Computed values

At the PBE level, B1 aluminum nitride shows an energy relative to the wurtzite structure of 172.1 meV/atom. According to GFN1-xTB (tight binding), indium nitride [No. 187] (P-6m2 before relaxation) (remark: doubtful: it relaxed to a cell whose proportions differ from the given one's by over 8%) has an energy relative to the wurtzite structure of 372.1 meV/atom.